First-principles data

crystal & symmetry & system & functional & remark & result \\
\hline
Hf4CP4 & I4/mmm & -2.4% biaxial strain in the (001) plane & PBEsol & - & ε$_{⊥}$ (normal to the (001) plane) 3.028 % \\
ZrSiO4 & I41/amd & -1.5% uniaxial strain along [110] & PBE & - & strain averaged over the two transverse directions 0.537 % \\
orthorhombic ordered Cd$_{0.4}$Zn$_{0.6}$Se$_{0.2}$Te$_{0.8}$ & #44 & - & Stillinger-Weber (force field) & - & Hill shear modulus 21.83 GPa; E$_{VRH}$ 57.27 GPa \\
rhombohedral Al$_{4}$Ge & #166 & - & MACE-MPA-0 (machine-learned potential) & - & volume per atom 25.2 Å^3/atom \\
cubic CsRbNaScF$_{6}$ & #216 & - & PBEsol & - & volume per atom 16.4 Å^3/atom \\
tetragonal Zr$_{2}$CN & #123 & - & LDA & doubtful: it includes the strain energy of another functional's geometry & relative energy vs. R$\bar{3}$m ordering -4.419 meV atom⁻¹ \\
rhombohedral LaWAs$_{3}$ & #167 & - & PBE & doubtful & density of states within about 0.2 eV of the Fermi energy 0.437 states/eV per atom \\
monoclinic ordered Ge$_{0.25}$Si$_{0.75}$O$_{2}$ & #10 & - & PBEsol & - & a-axis length 4.248 Å; b 2.730 Å; c-axis length 8.520 Å; theoretical density 4.788 g/cm3; mean nearest-neighbour distance 1.790 Å; conventional unit-cell parameter β 90.26 ° \\
monoclinic ordered Ge$_{0.125}$Si$_{0.875}$ & #8 & P = 1 GPa & HSE06 & - & calculated bandgap 1.14 eV \\
rhombohedral ordered Si$_{0.1}$Ge$_{0.9}$ & #160 & - & GFN1-xTB (tight binding) & - & volume per atom 24.1 Å^3/atom \\
lonsdaleite silicon & - & +0.5% axial strain in the [1$\bar{1}$00] direction & PBEsol & - & strain energy 0.243 meV atom⁻¹; uniaxial stress (+ tensile, − compressive) 0.829 GPa \\
tetragonal AlNbCo$_{6}$ & #123 & - & SevenNet-l3i5 (machine-learned potential) & - & wavenumber of the lowest-lying optical phonon at the Brillouin zone centre (negative if imaginary) 104.1 cm-1 \\